Calculated properties

AlV₃Ti₂ [Amm2] by r2SCAN => enthalpy of formation -0.11 eV per atom
Mg4ZrZn5 [P4/mmm], (110) surface, 6.8 Å film by r2SCAN => specific surface energy 1.02 J m-2
Tl₉GdTe₆ [I4/m], Hg substituting for Tl (Hg_Tl) (9-fold site), 1 in 18 by PBEsol (remark: doubtful) => net spin magnetisation per cell 13.78 Bohr magnetons, maximum local spin moment 6.922 Bohr magnetons
CrTiHf₂N₄ [I4̄m2], (100) surface plane, 8.8 Å film by WC => computed band gap 0.00 eV